Ag3Cd(0001) surface (P6_3/mmc), 7.1 Å film / DFT (PBEsol) / density of states within about 0.2 eV of the Fermi level 0.326 states/eV per atom
HfNbN2 (P-6m2), tungsten on the niobium site, 25% W / DFT (PBEsol) / density of states within about 0.4 eV of the Fermi level 0.352 states/eV per atom